When titanium replacing aluminum at a Σ5 (210)[001] symmetrical tilt boundary in CsCl-structured NiAl (solute coverage 1.36 atoms/nm²) is calculated with RPBE (remark: not checked against measurements), the segregation energy at the most favorable site relative to the corresponding bulk NiAl site, negative if segregating is -0.56 eV.